First-principles data

monoclinic Cr<sub>2</sub>CoIrC (C2/m); PBEsol (remark: doubtful); alloy formation enthalpy from the R-3m parent compounds Cr<sub>2</sub>Ir<sub>2</sub>C and Cr<sub>2</sub>Co<sub>2</sub>C: -19.07 meV/atom